Computed values

compound	space group	case	theory	remark	result
HfZrPt₄Ni₂	I4/mmm	-	r²SCAN	-	density of states within about 0.4 eV of the Fermi level 0.308 states/eV per atom; highest zone-centre vibration of the computed cell 215.8 cm⁻¹; energy of mixing from HfPt2Ni and ZrPt2Ni in the P4/mmm structure 0.885 meV/atom
cobalt monogermanide (CoGe)	Pnma	lattice fixed to that of CoSi	HSE06	-	density of states within about 0.4 eV of the Fermi level 0.155 states/eV per atom; spin polarisation near the Fermi level 8.54 %; highest zone-centre vibration of the computed cell 393.4 cm⁻¹; largest spin moment on one atom 0.715 μB
Mg8Sr3Er	P-4m2	-	PBEsol	doubtful: the run may have ended in a false, metastable or unconverged electronic or spin state	density of states within about 0.4 eV of the Fermi level 1.228 states/eV per atom; spin polarisation near the Fermi level -39.13 %; largest spin moment on one atom 2.392 μB; energy of mixing from Mg2Sr and Mg2Er in the Fd-3m structure 14.50 meV/atom
YbAg₂Si₂	Fmmm	-	r²SCAN-L	-	density of states within about 0.4 eV of the Fermi level 0.280 states/eV per atom
PdPtAgGa	I4/mmm	-	vdW-DF3-opt2	-	density of states within about 0.4 eV of the Fermi level 0.277 states/eV per atom; energy of mixing from Pt2AgGa and Pd2AgGa in the P4/mmm structure -12.04 meV/atom
TiCrRu4Ir2	Cmmm	-	r²SCAN	-	density of states within about 0.4 eV of the Fermi level 0.938 states/eV per atom; highest zone-centre vibration of the computed cell 245.3 cm⁻¹
SrGaSi	P-6m2	-	r²SCAN	-	density of states within about 0.4 eV of the Fermi level 0.330 states/eV per atom
ZnTa3B8	P6/mmm	-	HISS+SOC	-	density of states within about 0.4 eV of the Fermi level 0.198 states/eV per atom
TiAg	P-3m1	4 + 4 superlattice	HSE06	-	density of states within about 0.4 eV of the Fermi level 0.508 states/eV per atom
Ta₃RuV₂N₆	P-6	-	HSE06	-	density of states within about 0.4 eV of the Fermi level 0.397 states/eV per atom
Mg₂LaYNi₄Ga₄	C2/m	-	HSE06	-	density of states within about 0.4 eV of the Fermi level 0.438 states/eV per atom; energy of mixing from MgLaNi2Ga2 and MgYNi2Ga2 in the P-3m1 structure 4.289 meV/atom
Hg₄SiGe₃Te₄	P3m1	biaxial ε∥ = -1.5%, (0001) plane	HSE06	-	density of states within about 0.4 eV of the Fermi level 0.140 states/eV per atom; mean in-plane stress, positive in tension -0.503 GPa